Task: estimate the DFT-PBEsol result for monoclinic (P21/c) Hf0.5Zr0.5O2 with Sm on 18.8% of the cation sites and compensating vacancies on 4.69% of the O sites (stress-free, one quasi-random Hf13Zr13Sm6O61 cell).
Answer: orientationally averaged static dielectric constant, clamped cell 19.1, smallest principal component of the clamped static dielectric tensor 16.8, intermediate principal static dielectric constant at constant strain 19.7 and maximum principal value of the clamped static dielectric tensor (constant strain) 20.8

Q: What does DFT-PBEsol give for polar orthorhombic (Pca21) HfO2 with Mg on 3.12% of the cation sites and compensating vacancies on 1.56% of the O sites ((111) film at +3% biaxial strain, one quasi-random Hf31MgO63 cell) (remark: not checked against measurements)?
A: The orientationally averaged static dielectric constant, clamped cell is 27.4, the film k value (static, out-of-plane, fixed strain) is 25.3, the mean optical dielectric constant is 5.04, the static dielectric constant along the long a axis at fixed strain is 21.6, the constant-strain static dielectric constant, b-axis component is 30.5 and the low-frequency dielectric constant along [001], the polar axis, at constant strain is 30.2.

Task: estimate the DFT-r2SCAN result for Al-doped tetragonal (P42/nmc) ZrO₂ with Al on 6.25% of cation sites and compensating vacancies on 1.56% of O sites (epitaxially strained to the (001) plane of the polar phase at 0% biaxial strain, in its own lowest-energy orientation, single Zr₃₀Al₂O₆₃ SQS) (remark: the same calculation in r2SCAN+rVV10 missed its lab check; the tetragonal cell is distorted, and is tetragonal only on average).
Answer: orientationally averaged static dielectric constant, clamped cell 39.8, clamped static out-of-plane κ for a fourfold axis lying in the film plane 49.5, smallest principal component of the clamped static dielectric tensor 19.0, intermediate principal static dielectric constant at constant strain 44.5 and maximum principal value of the clamped static dielectric tensor (constant strain) 55.9

Q: What does r²SCAN+rVV10 give for polar orthorhombic (Pca21) HfO₂ with Gd on 6.25% of the cation sites and compensating vacancies on 1.56% of the O sites ((001) growth plane, +1% biaxial strain, disorder represented by a single quasi-random Hf₃₀Gd₂O₆₃ supercell) (remark: not checked against measurements)?
A: The orientationally averaged static dielectric constant, clamped cell is 22.2, the film k value (static, out-of-plane, fixed strain) is 23.1, the mean optical dielectric constant is 4.68, the static dielectric constant along the long a axis at fixed strain is 19.5, the constant-strain static dielectric constant, b-axis component is 24.0 and the low-frequency dielectric constant along [001], the polar axis, at constant strain is 23.1.

Task: estimate the r²SCAN+rVV10 result for Ba-doped tetragonal (P42/nmc) Hf₀.₅Zr₀.₅O₂ with Ba on 3.12% of cation sites and compensating vacancies on 1.56% of O sites (epitaxially strained to the (001) plane of the polar phase at -2% biaxial strain, in its own lowest-energy orientation, single Zr₁₆Hf₁₅BaO₆₃ SQS) (remark: this method missed its lab check; the tetragonal cell is distorted, and is tetragonal only on average).
Answer: orientationally averaged static dielectric constant, clamped cell 30.6, static relative permittivity perpendicular to the film (constant strain, fourfold axis normal to the film) 25.8, smallest principal component of the clamped static dielectric tensor 25.5, intermediate principal static dielectric constant at constant strain 29.9 and maximum principal value of the clamped static dielectric tensor (constant strain) 36.3

Q: What does r²SCAN+rVV10 with PBEsol's Born charges and ε∞ give for anatase TiO2 with 1 Sc for Ti and 1 interstitial Li in 8 formula units (lowest arrangement found, stress-free, space group P1, the ideal anatase cell's axes a ≤ b, single domain at 0 K and fixed strain) (remark: this method missed its lab check; a very soft mode makes the permittivity uncertain along one axis; functionals disagree over twofold along one direction; functionals give different space groups; the cell is polar, so this may be a frozen ferroelectric's response)?
A: The avg. static dielectric constant κ is 166, the static κ along the a axis is 92.1, the static relative permittivity along the b axis is 380 and the static relative permittivity along the c axis is 25.4.

Task: estimate the DFT (LDA) result for P21/c ZrO₂ with 18.8% of the cations replaced by Al, charge-balanced by O vacancies at 4.69% site concentration (zero pressure, one Zr₂₆Al₆O₆₁ SQS).
Answer: orientationally averaged static dielectric constant, clamped cell 19.2, smallest principal component of the clamped static dielectric tensor 17.0, intermediate principal static dielectric constant at constant strain 19.7 and maximum principal value of the clamped static dielectric tensor (constant strain) 20.8

Task: estimate the DFT-PBEsol result for monoclinic (P21/c) ZrO2 with Nd on 6.25% of the cation sites and compensating vacancies on 1.56% of the O sites (clamped to the polar phase's (111) plane at 0% biaxial strain, in its own lowest orientation, one quasi-random Zr30Nd2O63 cell) (remark: not checked against measurements).
Answer: orientationally averaged static dielectric constant, clamped cell 22.8, strain-clamped static relative permittivity normal to the film, long axis at about 55° and twofold axis at about 55° to the normal, which lies in the obtuse angle 24.3, mean optical dielectric constant 5.49, smallest principal component of the clamped static dielectric tensor 20.8, intermediate principal static dielectric constant at constant strain 22.4 and maximum principal value of the clamped static dielectric tensor (constant strain) 25.0